ωB97M-V//ωB97X-D3(BJ) predicts that gaseous ScCl3(NCMe) (name: (acetonitrile)trichloroscandium) (remark: not checked against measurements) has an EA (adiabatic, to the rearranged anion) of 1.44 eV and a vertical detachment energy of the rearranged anion of 3.37 eV.